DFT results

* substitutional germanium on an tantalum site in a-Ta4N, site-averaged: RPBE on r²SCAN geometries (remark: not checked against measurements; a learned potential made the glass; other atoms move most in some hops; some hops don't start from their lowest state; sites were chosen for an easy hop of the host's atom) E_m into a neighbouring V_Ta 0.63 eV
* Ge on Ta's site in amorphous Ta50N32O18, mean over sites: PBEsol on r²SCAN geometries (remark: not checked against measurements; a learned potential made the glass; some hops end in hardly any well; sites were chosen for an easy hop of the host's atom) E_m into a neighbouring V_Ta 1.82 eV